Computed values

CaLa2BiO6 in R3 was studied in r2SCAN meta-GGA, where its effective mass of electrons in the (001) plane equals 19 m0 and its electron effective mass along the c axis equals 34 m0.
Within r2SCAN meta-GGA, KReO4 in I41/a is found to have an effective mass of electrons in the (001) plane of 2.9 m0 and an electron effective mass along the c axis of 6.0 m0.
Within r2SCAN meta-GGA, La3BeScS7 in P63 is found to have an electron effective mass along the c axis of 0.41 m0.
Sr2Cu(PO4)2 in C2/m was studied in r2SCAN meta-GGA, where its b-axis electron effective mass equals 6.1 m0 and its electron effective mass me* at 3° from a equals 14 m0.
Rb3Na2Cl3F2 in I4/mmm was studied in r2SCAN+rVV10, where its effective mass of electrons in the (001) plane equals 0.51 m0 and its electron effective mass along the c axis equals 0.42 m0.
C8H6ClNO2 in P212121 was studied in r2SCAN+rVV10, where its electron effective mass along the a axis equals 3.0 m0, its b-axis electron effective mass equals 24 m0 and its electron effective mass along the c axis equals 46 m0.
SrB4S7 in Pmn21 was studied in r2SCAN meta-GGA, where its electron effective mass along the a axis equals 0.32 m0, its electron effective mass along the c axis equals 0.91 m0 and its b-axis electron effective mass equals 6.6 m0.
Within r2SCAN+rVV10, C8H3F2NO in P212121 is found to have a b-axis electron effective mass of 3.0 m0 and an electron effective mass along the a axis of 10 m0.
Cs3AgCo2Br8 in P-3m1 was studied in r2SCAN+U+rVV10, where its effective mass of electrons in the (001) plane equals 4.4 m0 and its electron effective mass along the c axis equals 16 m0.
Cs3K2TcO6 in C2/m was studied in r2SCAN meta-GGA, where its electron m* at 12° relative to the a–b plane normal equals 1.2 m0, its electron effective mass me* at 12° from a equals 1.7 m0 and its b-axis electron effective mass equals 1.9 m0.
Zn2InCr3S8 in R-3m was studied in r2SCAN meta-GGA, where its effective mass of electrons in the (001) plane equals 0.75 m0 and its electron effective mass along the c axis equals 1.8 m0.
Within r2SCAN meta-GGA, Sr2ZnNpO6 in C2/m is found to have a me* (5° from [10−1]) of 14 m0, an electron m* at 25° relative to the a–b plane normal of 23 m0 and a b-axis electron effective mass of 27 m0.
C12H24Br2FeN24O6 in P-1 was studied in r2SCAN+rVV10, where its me* (2° from [111]) equals 6.9 m0 and its me* (10° from [11−1]) equals 19 m0.
Within r2SCAN+rVV10, Cs2CuBr3 in C2/c is found to have a b-axis electron effective mass of 0.34 m0, a me* (5° from [101]) of 0.36 m0 and a me* (5° from [10−1]) of 0.42 m0.
ATO-type AlPO4 was studied in r2SCAN meta-GGA, where its effective mass of electrons in the (001) plane equals 0.64 m0 and its electron effective mass along the c axis equals 0.58 m0.
CsRbCdSn in P21/m was studied in r2SCAN meta-GGA, where its b-axis electron effective mass equals 0.44 m0, its me* (8° from [10−1]) equals 0.62 m0 and its me* (3° from [101]) equals 1.1 m0.
NaAlH4 in Cmcm was studied in r2SCAN meta-GGA, where its electron effective mass along the c axis equals 0.74 m0, its b-axis electron effective mass equals 0.94 m0 and its electron effective mass along the a axis equals 1.2 m0.
CeAc2N3 in Cmc21 was studied in r2SCAN meta-GGA, where its electron effective mass along the c axis equals 0.61 m0, its electron effective mass along the a axis equals 0.88 m0 and its b-axis electron effective mass equals 1.4 m0.
C10H11CdNO8 in P-1 was studied in r2SCAN+rVV10, where its me* (13° from [110]) equals 2.2 m0 and its me* (2° from [1−10]) equals 6.8 m0.
Within r2SCAN meta-GGA, AcBiCd2O6 in R3 is found to have an effective mass of electrons in the (001) plane of 0.29 m0 and an electron effective mass along the c axis of 0.34 m0.
RbPaO2S in P4mm was studied in r2SCAN meta-GGA, where its effective mass of electrons in the (001) plane equals 12 m0 and its electron effective mass along the c axis equals 6.9 m0.
Within r2SCAN meta-GGA, K2Sb4O11 in C2/m is found to have a me* (16° from [101]) of 0.37 m0, a b-axis electron effective mass of 0.39 m0 and an electron mass 32° off the c-axis of 0.47 m0.
Within r2SCAN+rVV10, Eu2SeI2 in R-3m is found to have an effective mass of electrons in the (001) plane of 0.38 m0 and an electron effective mass along the c axis of 27 m0.
Within r2SCAN meta-GGA, Ra2BiTaO6 in R-3 is found to have an effective mass of electrons in the (001) plane of 0.76 m0 and an electron effective mass along the c axis of 0.79 m0.
Within r2SCAN meta-GGA, Sc2NpPuO8 in Cmmm is found to have an electron effective mass along the c axis of 4.7 m0, an electron effective mass along the a axis of 14 m0 and a b-axis electron effective mass of 48 m0.
Y2O2(CO3) in C2/c was studied in r2SCAN meta-GGA, where its electron effective mass along the a axis equals 0.87 m0, its b-axis electron effective mass equals 0.90 m0 and its effective electron mass along c* equals 3.9 m0.
Sr4AsSe2I in P2/m was studied in r2SCAN+rVV10, where its b-axis electron effective mass equals 0.28 m0, its electron effective mass along [101] equals 0.30 m0 and its electron effective mass along [10−1] equals 1.7 m0.
C12H8FeN2 in P21/m was studied in r2SCAN+rVV10, where its electron effective mass along the c axis equals 1.2 m0 and its b-axis electron effective mass equals 12 m0.
CsK2BS3 in Pmmn was studied in r2SCAN+rVV10, where its electron effective mass along the c axis equals 0.44 m0, its electron effective mass along the a axis equals 0.54 m0 and its b-axis electron effective mass equals 0.64 m0.
KLiPbS2 in C2/m was studied in r2SCAN+rVV10, where its b-axis electron effective mass equals 0.22 m0, its electron mass 18° off the c-axis equals 0.45 m0 and its effective mass of conduction electrons along a direction inclined 18° to the reciprocal lattice vector a* equals 0.67 m0.
Within r2SCAN+rVV10, FrMnCmSe3 in Cmcm is found to have an electron effective mass along the c axis of 2.1 m0, an electron effective mass along the a axis of 3.3 m0 and a b-axis electron effective mass of 26 m0.
Within r2SCAN meta-GGA, CsTcF5 in Pmc21 is found to have an electron effective mass along the a axis of 27 m0.